Computed values

1. L10 NiFe (P4/mmm), +1.5% biaxial strain in the (100) plane: DFT-PBEsol (remark: without LO-TO splitting) top zone-centre optical mode 284 cm-1
2. Sn6SSe3Te2 (Pm): DFT-PBE (remark: doubtful: it includes the strain energy of another functional's geometry) heat of formation -0.4 eV atom⁻¹
3. ordered ZnS₀.₂₅Te₀.₇₅ (Pmm2): PBEsol+D3 V/N 26 Å³/atom
4. wurtzite AlSb (P6₃mc): PBE+D4 heat of formation -0.1 eV atom⁻¹ [lab value: AlSb (sphalerite, F-43m): formation enthalpy = -12.44 kcal/mol (298 K, extrapolated from 800 K with constant ΔCp, solid-electrolyte emf)]
5. CdZn9 (Amm2), at 10 GPa: DFT-r2SCAN electronic density of states near the Fermi level (within about 0.2 eV) 0.196 states/eV per atom
6. ordered WReS₀.₅Se₃.₅ (Pm), +3.6% [100] uniaxial strain: DFT (LDA) electronic density of states near the Fermi level (within about 0.4 eV) 0.383 states/eV per atom
7. Li₁₆Nb₂N₈O (R3̄), +1.5% (112̄0) biaxial strain: PET-OMat-S (machine-learned potential) V/N 10 Å³/atom
8. SnHf6Ge7 (C2/m): DFT-PBEsol density ρ 10.85 g/cm^3, mean nearest-neighbour distance 2.735 angstrom, lattice constant a 13.38 angstrom, unit-cell edge length b 5.018 angstrom, cell parameter along the c axis 9.830 angstrom, conventional unit-cell parameter β 128.1 °
9. PdCo₃GeSi₃ (R3): PET-MAD-S 1.6 (machine-learned potential) V/N 12 Å³/atom
10. Al (Fm3̄m), starting from cubic close packing: EAM (force field) shear modulus (VRH average) 29.43 GPa, Young's modulus E in the Hill approximation 78.43 GPa, single-crystal elastic constant C11 112.7 GPa, single-crystal elastic constant C12 60.75 GPa, single-crystal elastic constant C44 32.00 GPa [lab value: shear modulus = 26.2 GPa (high purity, annealed), Young's modulus = 69 GPa (293 K), C11 = 108 GPa (fcc), C12 = 61.9 GPa (0 K, adiabatic), C44 = 28.5 GPa (fcc)]
11. ordered Mg₀.₅Zn₀.₅O (P4̄m2): AM05 V/N 12 Å³/atom
12. Li₄V₃Zn₃O₁₂ (F222): PBE+U lattice constant a 5.496 angstrom, unit-cell edge length b 10.11 angstrom, cell parameter along the c axis 16.55 angstrom
13. Na₂O (Pn3̄m): HSE06@PBE theoretical smallest valence-to-conduction band gap at the same k-point 2.042 eV
14. WSSe, sheet, -1% biaxial strain in its plane: DFT-PBEsol electron affinity χ 3.6 eV
15. ordered Cd₀.₅Zn₀.₅O (Pmc2₁), +2.25% (010) biaxial strain: DFT-PBEsol d_max from Cd to its first coordination shell 2.225 angstrom, strain perpendicular to the (010) plane -2.901 %
16. Ni₃Cu₃Sn₂ (R3m): revTPSS theoretical band gap 0.0 eV